DFT results

crystal  symmetry  case  method  remark  result
acid dissociation [Ce(NO3)(H2O)7]²⁺ ⇌ [Ce(NO3)(OH)(H2O)6]⁺ + H⁺ in water  -  ligand, in any protonation state: nitrate  PBE0-D3(BJ)/SMD//B3LYP-D4 with 12 explicit outer waters  the same calculation in ωB97M-V/SMD missed its lab check; the method's mean absolute error on like measurements is 2.2 log units  pKa at 25 °C 8.2
Ir(111) surface with a 1/4 ML (2×2) oxygen overlayer in fcc hollow sites  -  Cl atom (bonded to Mo, and to Ir of the surface; Cl-Mo 2.54 Å, Cl-surface Ir 2.41 Å) of intact adsorbed MoOCl4, adsorbed at an areal density of 0.98/nm²  r2SCAN+rVV10  at best metastable, as a reacted form is lower  height above the adsorbate-free surface's top heavy atom 1.1 Å
amorphous In-Ga-Zn oxide (In:Ga:Zn = 2:1:2)  -  O atom (bonded to 1 In and 2 Ga; 2.79 Å from the defect) at interstitial H (charge -1; as H on metal; nearest metals Zn at 1.7 Å, Ga at 2.0 Å, Zn at 2.0 Å, Ga at 3.1 Å and Zn at 3.2 Å)  HSE06 on r2SCAN geometries  such values missed their lab check; a learned potential made the glass; usually not the lowest form at this charge  quadrupole coupling C_Q of ¹⁷O 5.22 MHz
freestanding (101)-oriented Hf0.5Zr0.5O2 thin film 8 cation layers thick, cut from the ferroelectric orthorhombic Pca2_1 phase  -  c-axis polarization, alternating hafnium and zirconium planes, HF uptake of 3 per 37 Å² per side  r2SCAN+rVV10  not checked against measurements; it may have no barrier to the lower form; only metastable  mean bond length of F bound to 1 cation (at the polarization's negative face) 1.97 Å; mean Bader charge of F bound to 1 cation (at the polarization's negative face) -0.73 e; mean bond length of F bound to 2 cations (at the polarization's negative face) 2.17 Å; mean Bader charge of F bound to 2 cations (at the polarization's negative face) -0.78 e; mean bond length of O bound to 3 cations (at the polarization's negative face) 2.09 Å; mean Bader charge of O bound to 3 cations (at the polarization's negative face) -1.30 e
I-modified H-Si(111) (originally one H on each top Si, 2.6 I/nm² in place of H)  -  recoil ejection of I from the surface, I knocked outward at 0° to the surface normal, no atom higher, 1 I-Si bond to the substrate, 1.15 nm² supercell at 0 K  HSE06 on r2SCAN geometries  the same calculation in r2SCAN missed its lab check on differences between elements' cohesive energies  frozen-atom removal energy (to take neutral I far away with every atom frozen) 3.07 eV
GaAs:Sn (F-43m, N_Sn = 6.9×10²⁰ cm⁻³, 3.12% of As sites)  -  periodic charge-neutral doping, pristine r2SCAN lattice constants, SOC not included  HSE06 on r2SCAN geometries  this method missed its lab check  calculated change in the band gap on doping (between the host-like band edges) -0.181 eV
clean MgO(100) surface  -  one impact of a neutral 50 eV Ar atom, incident along the normal, aimed at a point 0.1 Å from the highest Mg atom, on a line that passes 0.10 Å from Mg at the top and 0.09 Å from O 2.1 Å below the top, slab at 0 K, at the moment of the greatest force on the projectile  r2SCAN  not checked against measurements; one trajectory, not a mean  potential energy (relative to the slab at rest and the projectile far away) 21.69 eV
the gas-phase ligand exchange NbBr5 + BCl3 → NbBr4Cl + BBrCl2  -  -  PW6B95-D3(BJ)//ωB97X-D3(BJ)  not checked against measurements  transition-state enthalpy at 298 K (relative to the separated reactants, singlet path, step 1 of 2) 1.6 kJ/mol
CdF2(111)  -  reaction Cd* + 2 F* + HCOOH(g) → Cd vacancy + CdF(HCOO)(g) + HF(g) at a top Cd atom (originally bonded to 7 F), 1.50 nm² cell  RPBE//r2SCAN+rVV10  r2SCAN+rVV10 missed its lab check on which materials etch  overall reaction energy per atom removed 2.22 eV
HfSiO4  I41/amd  Fe on Hf's site, charge -2, spin 2, about D2d symmetry, nucleus: Fe with 8 O at 2.16 to 2.39 Å, part of the defect and with the most spin  r2SCAN on HSE06 geometries  -  net spin on the atom (in its Voronoi cell) 3.729 electrons
reaction Ru(dmbd)(CO)3* → Ru(dmbd)(CO)2* + CO* on Ru(0001) precovered with 3.8 CO per nm²  -  1.59 nm² cell, dmbd: 2,3-dimethylbutadiene  harmonic transition-state theory on RPBE//rev-vdW-DF2  may be too fast, as any rise to the separated fragments isn't counted  log10 of the reaction probability per collision from the gas (300 °C, if the layer doesn't block it) -6.2
α-cristobalite SiO2(101) with 4.9 single silanols per nm²  -  band of the antisymmetric C-H stretch of CH3 bonded to C (4 modes per cell) at the reacting site after the step O-SiMe3* + AlMe2(OiPr) → O-AlMe(OiPr)* + SiMe4 (earlier: SiMe3(NMe2) binds at O-H and loses NMe2 as HNMe2), 1.6 nm² cell  rev-vdW-DF2  not checked against measurements; the product may have lower forms  infrared intensity (per cell, field normal to the surface) 22 km/mol